Simulation summary

Task: estimate the DFT-HSE06 result for W2TiSi2C5 in P3m1 (remark: doubtful: it includes the strain energy of another functional's geometry).
Answer: formation energy 0.24 eV per atom

Q: What does optB86b-vdW give for CaPdAl2Ge in I4mm (remark: doubtful: it includes the strain energy of another functional's geometry)?
A: The formation energy is -0.72 eV per atom.

Q: What does DFT-PBEsol give for Mn2Ir3Zn in P4/mmm (remark: not the ground state)?
A: The formation energy is -0.17 eV per atom.

Task: estimate the PET-OMAD-S (machine-learned potential) result for YPd2Zn in R-3m.
Answer: formation energy -0.75 eV per atom